Simulation summary

DFT (PBE) run on RuCoSi2, (100) thin film, around 9 angstroms thick, outermost ruthenium swapped out for iridium finished: mean nearest-neighbour distance = 2.315 Å, vertical distance between the top and bottom atoms = 8.161 Å, distance from a substituted site to the nearest host atom in the film = 2.319 Å
PBE+D3(BJ) run on NbWReS6 (space group Cm), ultrathin sheet, 1 monolayer finished: mean nearest-neighbour distance = 2.403 Å, vertical distance between the top and bottom atoms = 3.219 Å, lattice parameter a = 3.174 Å, b lattice parameter = 16.48 Å
DFT (PBEsol) run on NbCu (space group P63/mmc), (10-10) surface, 10.3 Å film finished: mean nearest-neighbour distance = 2.383 Å, z_max − z_min of the slab's atomic positions = 7.850 Å, minimum distance between any two atoms = 2.220 Å
DFT (PBE) run on (101) LaMn2Si2 surface (space group I4/mmm), 7.5 Å thick finished: mean nearest-neighbour distance = 2.472 Å, z_max − z_min of the slab's atomic positions = 6.196 Å, minimum distance between any two atoms = 2.299 Å
DFT (PBEsol) run on (11-20) Cu2InAlO4 surface (space group P-3m1), 6.1 Å thick finished: mean nearest-neighbour distance = 1.851 Å, z_max − z_min of the slab's atomic positions = 5.091 Å, minimum distance between any two atoms = 1.805 Å
DFT (PBE) run on (100) AgCu2AuSn2 surface (space group I4mm), 8.4 Å thick finished: mean nearest-neighbour distance = 2.671 Å, z_max − z_min of the slab's atomic positions = 6.554 Å, minimum distance between any two atoms = 2.634 Å
DFT (PBE) run on (110) ZrTiN2 surface (space group P4/mmm), 4.5 Å thick finished: mean nearest-neighbour distance = 2.120 Å, z_max − z_min of the slab's atomic positions = 2.256 Å, minimum distance between any two atoms = 2.066 Å
DFT (PBEsol) run on (100) In3P2Sb surface (space group I-4m2), 4.3 Å thick finished: mean nearest-neighbour distance = 2.533 Å, z_max − z_min of the slab's atomic positions = 4.736 Å, minimum distance between any two atoms = 2.472 Å
DFT (PBE) run on aluminum arsenide (AlAs), (110) face, 10.1 Å thick finished: mean nearest-neighbour distance = 2.464 Å, z_max − z_min of the slab's atomic positions = 8.551 Å, minimum distance between any two atoms = 2.443 Å
r2SCAN meta-GGA run on Sn2SeTe (space group R-3m), (11-20) surface, 4.3 Å film finished: mean nearest-neighbour distance = 2.804 Å, z_max − z_min of the slab's atomic positions = 2.115 Å, minimum distance between any two atoms = 2.749 Å
DFT (PBE) run on (110) VCoSi surface (space group F-43m), 7.7 Å thick finished: mean nearest-neighbour distance = 2.269 Å, z_max − z_min of the slab's atomic positions = 5.667 Å, minimum distance between any two atoms = 2.246 Å
r2SCAN meta-GGA run on Al6P2As3Sb (space group Cm), (010) surface, 12.1 Å film finished: mean nearest-neighbour distance = 2.396 Å, z_max − z_min of the slab's atomic positions = 10.66 Å, minimum distance between any two atoms = 2.294 Å
PBE+D3(BJ) run on Hf2ZrS6 (space group R-3), ultrathin sheet, 1 monolayer finished: mean nearest-neighbour distance = 2.548 Å, vertical distance between the top and bottom atoms = 2.917 Å, lattice parameter a = 6.280 Å
DFT (PBE) run on (001) Ir2Co3 surface (space group Immm), 6.5 Å thick finished: mean nearest-neighbour distance = 2.472 Å, z_max − z_min of the slab's atomic positions = 4.867 Å, minimum distance between any two atoms = 2.433 Å
r2SCAN meta-GGA run on (010) HfTiC surface (space group Cmmm), 3.8 Å thick finished: mean nearest-neighbour distance = 2.154 Å, z_max − z_min of the slab's atomic positions = 2.944 Å, minimum distance between any two atoms = 2.124 Å
DFT (PBE) run on (10-10) Zr3Ru3VSi2 surface (space group P-62m), 11.5 Å thick finished: mean nearest-neighbour distance = 2.590 Å, z_max − z_min of the slab's atomic positions = 10.39 Å, minimum distance between any two atoms = 2.481 Å